Calculated properties

Formula	Symmetry	System	Method	Remark	Result
Y3C2 (10-1) surface	C2/m, monoclinic	-	r²SCAN	-	vacuum work function 2.78 eV
Be4AlSi2C4N (01-11) surface	P3m1, trigonal	-	r²SCAN	may be polar	E_surf 2.21 J/m²
CuTi31N32	Pm-3m, cubic	non-spin-polarized	r²SCAN	-	V/N 9.5 Å^3/atom
Lu3AlC3	Pnma, orthorhombic	-	HSE06	-	computed E_gap 0.47 eV
Zn3CoO4	Pmn21, orthorhombic	-	r²SCAN+U	-	compression modulus 149 GPa
Hf5Mo3O19	P-1	-	r²SCAN	-	V/N 12.0 Å^3/atom
La2MgIrO6	P21/c, monoclinic	-	r²SCAN	-	crystallographic density Dx 7.88 g cm⁻³; energy above the convex hull of competing phases -17 meV per atom; cohesive energy of the solid 6.15 eV per atom
MgInAsTe	P3m1, trigonal	-	r²SCAN+rVV10	-	total magnetic moment per atom 0.00 μB/atom
Nb2Cr3Ni7P11S2	P3m1, trigonal	-	r²SCAN	-	crystallographic density Dx 5.62 g cm⁻³; energy above the convex hull of competing phases 95 meV per atom; cohesive energy of the solid 4.55 eV per atom; density of states at the Fermi energy 0.37 per eV per atom
NbMoNi6	P-6m2, hexagonal	-	a learned potential, on a structure that the potential relaxed and DFT didn't	-	V_MLIP (MLIP-relaxed geometry, not DFT-relaxed) 11.86 Å^3/atom; energy of formation ΔEf from a machine-learned interatomic potential at the geometry optimized with that potential rather than DFT -0.136 eV per atom; MLIP energy above competing phases (MLIP-relaxed structure, no DFT relaxation) 39 meV per atom
ordered Sr0.25Ca0.75O	Pm-3m, cubic	-	r²SCAN	-	V/N 14.7 Å^3/atom
Ca3NF3	Pm-3m, cubic	-	r²SCAN+U ΔSCF, scaled to measurement	-	est. first 4f-to-5d transition energy of Ce(III) in absorption 2.41 eV
Er3Rh2Ge2Si	Cmcm	-	r²SCAN	-	crystallographic density Dx 9.52 g cm⁻³; energy above the convex hull of competing phases 52 meV per atom; density of states at the Fermi energy 0.40 per eV per atom
Cs2CuVTe4	Fddd, orthorhombic	neutral Cu vacancy, Cu-rich	r²SCAN+rVV10	-	defect formation enthalpy ΔHf 1.08 eV
RbK6Mo3O13	P-1, triclinic	-	r²SCAN+U	-	modulus of elasticity in shear 12 GPa; modulus of elasticity in tension 31 GPa
Zr7Ga4C5	P-3m1, trigonal	-	r²SCAN	-	computed E_gap 0.00 eV